Computed values

We ran DFT (PBEsol) on a H dopant on an O site (HO) (site 1 of 4) in Sr₃Sn₂O₇ (space group Cmcm) (1 out of 28) (remark: doubtful: the moment doesn't fit the electron count, so bands are partly filled on this k-mesh) and found that its net spin moment of the cell is 0.778 μB and its largest spin moment on one atom is 0.064 μB.

We ran r2SCAN+rVV10 on neutral antisite W on the Te sublattice (WTe) in a sheet of WSTe (48-atom simulation cell) and found that its net spin moment of the cell is 2 μB and its largest spin moment on one atom is 1.154 μB.

We ran DFT (PBEsol) on a Fe dopant on a Mo site (FeMo) (next to 1 Mo, 3 Ta and 4 W) in Ta₂W₃Mo₄ (space group P3̄m1) (1 out of 16) (remark: doubtful) and found that its net spin moment of the cell is 1.279 μB.

When a N dopant on an O site (NO) (next to 1 Zr) in SrLa₂ZrO₆ (space group R3) (16.7% N substitution) is calculated with optB88-vdW+SOC, the net spin moment of the cell is 0.998 μB, the largest spin moment on one atom is 0.506 μB and the largest orbital moment on one atom, in size is 0.003 μB.

We ran DFT (r2SCAN) on a Nb dopant on a U site (NbU) in Cs₂US₄ (space group I4/mmm) (1 out of 5) (remark: doubtful: the moment doesn't fit the electron count, so bands are partly filled on this k-mesh) and found that its net spin moment of the cell is 0.508 μB and its largest spin moment on one atom is 0.048 μB.

We ran DFT (r2SCAN) on a neutral Ga vacancy (site 4 of 5) in a sheet of InGa5TeSe5 (36-atom cell) and found that its net spin moment of the cell is 1 μB and its largest spin moment on one atom is 0.170 μB.

When a Mn dopant on an Ir site (MnIr) in Ca₄IrO₆ (space group R3̄c) (1 out of 4) is calculated with DFT (PBEsol), the net spin moment of the cell is 6 μB and the largest spin moment on one atom is 2.463 μB.

When a Bi dopant on a S site (BiS) (site 2 of 3) in NaScP₂S₆ (space group Fdd2) (1 out of 24) is calculated with r2SCAN+D3(BJ), the net spin moment of the cell is 1 μB and the largest spin moment on one atom is 0.288 μB.